Calculated properties

compound & system & functional & remark & result \\
\hline
polar orthorhombic HfO2 with Ce substituting for 6.25% of the cations & (001) film, 0% biaxial strain, Hf30Ce2O64 SQS cell, homogeneous polarization switching via the tetragonal phase & DFT (LDA) & not checked against measurements & switching barrier 66.7 meV per formula unit; energy of the reversed state relative to the start, with the dopants left in place 3.1 meV per formula unit; spontaneous polarization (half the charge switched along c) 53.9 μC/cm² \\
polar orthorhombic (Pca21) ZrO2 with Te on 12.5% of the cation sites & stress-free, one quasi-random Zr28Te4O64 cell, uniform polarization reversal with oxygen crossing the cation planes, through Pbcm & DFT (PBEsol) & not checked against measurements & switching barrier 151.8 meV per formula unit; energy of the reversed state relative to the start, with the dopants left in place -0.7 meV per formula unit; spontaneous polarization (half the charge switched along c) 73.4 μC/cm² \\
polar orthorhombic Hf0.5Zr0.5O2 with Ce substituting for 6.25% of the cations & (001) film, -2% biaxial strain, one Hf15Zr15Ce2O64 SQS, lowest-barrier unconstrained switching path found, 32 f.u. & DFT (PBEsol) & not checked against measurements & switching barrier 31.6 meV per formula unit \\
wurtzite Al0.75Sc0.25N with B on 8.33% of the cation sites & (0001) film at -1% biaxial strain, one quasi-random Al32Sc12B4N48 cell, uniform polarization reversal through the layered hexagonal structure & DFT (PBEsol) & not checked against measurements & switching barrier 222.5 meV per formula unit; energy of the reversed state relative to the start, with the dopants left in place 6.2 meV per formula unit \\
wurtzite-type GaN with magnesium substituted on 16.7% and hafnium on 16.7% of the cation sites & zero stress, one Ga32Mg8Hf8N48 SQS supercell, best unconstrained minimum-energy path found for switching 48 f.u. & DFT (LDA) & not checked against measurements & switching barrier 87.9 meV per formula unit \\
polar orthorhombic (Pca21) HfO2 with Ca on 3.12% of the cation sites and compensating vacancies on 1.56% of the O sites & (001) film at +3% biaxial strain, one quasi-random Hf31CaO63 cell, uniform polarization reversal with the polar and spacer layers swapping roles & HSE06 on r2SCAN+rVV10 geometries & not checked against measurements; the path passes a structure below both polar states; may be too low, as this method's own top may lie elsewhere & switching barrier 3.2 meV per formula unit \\
HfO2, polar orthorhombic phase (Pca21) & (111) film, +1% biaxial strain, lowest-barrier unconstrained switching path found, 32 f.u. & DFT (r2SCAN) & not checked against measurements & switching barrier 64.9 meV per formula unit \\
polar orthorhombic (Pca21) ZrO2 with Ce on 12.5% of the cation sites, with the dopants filling adjacent cation planes in turn, normal to the polar phase's a axis & stress-free, Zr28Ce4O64 cell, uniform polarization reversal with the polar and spacer layers swapping roles & DFT (PBEsol) & not checked against measurements & switching barrier 22.7 meV per formula unit; energy of the reversed state relative to the start, with the dopants left in place -0.2 meV per formula unit; spontaneous polarization (half the charge switched along c) 50.0 μC/cm² \\
wurtzite-type AlN with zinc substituted on 16.7% and hafnium on 16.7% of the cation sites & zero stress, one Al32Zn8Hf8N48 SQS supercell, coherent switching path through the planar layered-hexagonal structure & r2SCAN+rVV10 & not checked against measurements & switching barrier 162.3 meV per formula unit; energy of the reversed state relative to the start, with the dopants left in place -8.1 meV per formula unit; spontaneous polarization (half the charge switched along c) 120.5 μC/cm² \\
lutetium-doped wurtzite Ga0.75Sc0.25N (12.5% of cation sites) & zero stress, one Ga30Sc12Lu6N48 SQS supercell, coherent switching path through the planar layered-hexagonal structure & DFT (LDA) & not checked against measurements & switching barrier 161.0 meV per formula unit; energy of the reversed state relative to the start, with the dopants left in place 3.5 meV per formula unit; spontaneous polarization (half the charge switched along c) 111.1 μC/cm² \\
La,Nb-codoped polar orthorhombic ZrO2 (Pca2₁) with 6.25% La and 6.25% Nb on the cation sites & stress-free, one SQS (Zr28La2Nb2O64), homogeneous switching, polar layers become spacers and spacers become polar & HSE06 on r2SCAN+rVV10 geometries & not checked against measurements & switching barrier 24.0 meV per formula unit \\
polar orthorhombic HfO2 with C substituting for 6.25% of the cations & no applied stress, one quasirandom Hf30C2O64 supercell, single-domain homogeneous reversal by way of the T phase (P4_2/nmc) & DFT (LDA) & not checked against measurements; the tetragonal structure is no minimum here, so the path may pass by others & switching barrier 108.7 meV per formula unit; energy of the reversed state relative to the start, with the dopants left in place -1.7 meV per formula unit; spontaneous polarization (half the charge switched along c) 52.6 μC/cm² \\
yttrium-doped wurtzite GaN (16.7% of cation sites) & (0001) film, -1% biaxial strain, one Ga40Y8N48 SQS, lowest-barrier unconstrained switching path found, 48 f.u. & DFT (r2SCAN) & not checked against measurements & switching barrier 91.8 meV per formula unit \\
polar orthorhombic (Pca21) ZrO2 with Sr on 3.12% of the cation sites and compensating vacancies on 1.56% of the O sites & (001) film at +1% biaxial strain, one quasi-random Zr31SrO63 cell, lowest unconstrained path found for polarization reversal in 32 formula units & r2SCAN+rVV10 & not checked against measurements & switching barrier 30.4 meV per formula unit \\
orthorhombic Pca2_1 HfO2:Sc (6.25% of cation sites) with compensating vacancies on 1.56% and additional uncompensated vacancies on 3.12% of the O sites & no applied stress, one quasirandom Hf30Sc2O61 supercell, single-domain homogeneous reversal by way of the T phase (P4_2/nmc) & DFT (r2SCAN) & not checked against measurements & switching barrier 64.9 meV per formula unit; energy of the reversed state relative to the start, with the dopants left in place 14.6 meV per formula unit; spontaneous polarization (half the charge switched along c) 48.1 μC/cm² \\
polar orthorhombic HfO2 whose cation sites are 6.25% La and 3.12% Ce, with 1.56% of the O sites vacant to compensate & no applied stress, one quasirandom Hf29La2CeO63 supercell, single-domain homogeneous reversal by way of the T phase (P4_2/nmc) & DFT (PBEsol) & not checked against measurements; the tetragonal structure is distorted & switching barrier 59.1 meV per formula unit; energy of the reversed state relative to the start, with the dopants left in place 31.3 meV per formula unit; spontaneous polarization (half the charge switched along c) 46.3 μC/cm² \\